{"compound": "β-Si3N4(0001) with 6.0 Cl and 6.0 NH per nm²", "system": "recoil ejection of Cl from the surface, kick along the outward normal to the Cl atom, which has 1 Cl-Si bond to the surface and is outermost, 1.50 nm² cell at 0 K", "method": "r²SCAN", "remark": "on a coarse k-mesh that may miss the band edges", "calculated band gap of the slab (before the kick) [eV]": 4.94}
{"compound": "Si(111) with singly terminated top-layer atoms (2.6 per nm² carrying Br instead of H, any others keeping H)", "system": "recoil ejection of Br from the surface, kick along the outward normal to the Br atom, which has 1 Br-Si bond to the surface and is outermost, 1.15 nm² cell at 0 K", "method": "r²SCAN", "remark": "on a coarse k-mesh that may miss the band edges", "calculated band gap of the slab (before the kick) [eV]": 1.45}